First-principles data

Crystal, Space group, Method, Calculated bandgap [eV]
In3AlN4, Pm, DFT-r2SCAN, 0.74